First-principles data

4H-silicon carbide, under biaxial strain of +1.6% in the (11$\bar{2}$0) plane; DFT (PBEsol); strain along the (11$\bar{2}$0) plane normal: -0.507 %
hexagonal Cr$_2$SbTe [P$\bar{6}$m2]; DFT (r2SCAN); lattice parameter a: 4.056 Å; lattice constant c: 6.269 Å; mass density: 6.571 g/cm³; average nearest-neighbor distance: 2.805 Å; minimum first-shell coordination distance d$_{min}$ of Te: 2.844 Å; maximum distance from Te to its first-shell neighbors: 2.844 Å
orthorhombic P$_2$Sr$_2$Zn [Ibam]; mBJ; CBM effective mass: 0.69 m_e
tetragonal HfO$_9$Sr$_3$Ti$_2$ [P4/mmm]; revPBE+U; CBM effective mass: 0.74 m_e
monoclinic AsO$_{10}$PSb$_2$ [C2], -2.25% uniaxial deformation along [001], cell otherwise fixed; revPBE+D3(BJ); direction-averaged hole mass m$_h$ (harmonic mean): 2.626 m_e
hexagonal Mn$_6$PdRu [P$\bar{6}$m2], under biaxial strain of +1.5% in the (0001) plane; DFT (PBEsol); average DOS within approximately ±0.2 eV of the Fermi level: 1.111 states/eV per atom; ΔE vs. the undeformed cell: 8.255 meV/atom; average in-plane stress (σ$_{xx}$ + σ$_{yy}$)/2 (tensile > 0): 7.277 GPa
orthorhombic scandium tantalate [Pnc2], -1.6% axial strain in the [001] direction; DFT (PBEsol); lattice parameter a: 5.127 Å; cell length b: 4.814 Å; lattice constant c: 5.575 Å; mass density: 6.998 g/cm³; average nearest-neighbor distance: 1.949 Å; minimum first-shell coordination distance d$_{min}$ of O: 1.915 Å
tetragonal N$_4$Ta$_3$W$_3$ [P4mm], +1% axial strain in the [110] direction; DFT (PBEsol); mean atomic volume: 11.6 Å³/atom
Bi2TiAlO6 [Amm2]; DFT (PBE) (remark: doubtful: it includes the strain energy of another functional's geometry); E$_f$: -1.97 eV per atom
MoReS$_2$Te$_2$, freestanding sheet, uniaxial ε = +1.2% along the shortest lattice translation; PET-OMAD-S (machine-learned potential); ΔE vs. the undeformed cell: 1.108 meV/atom; in-plane uniaxial stress (+ tensile, − compressive): 0.971 N/m
tetragonal dimanganese antimonide [P4/nmm], non-spin-polarized; LAK; average DOS within approximately ±0.2 eV of the Fermi level: 1.051 states/eV per atom
4H-germanium carbide; PET-OMAD-S (machine-learned potential) (remark: without LO-TO splitting); highest optical phonon frequency at Γ: 762 cm-1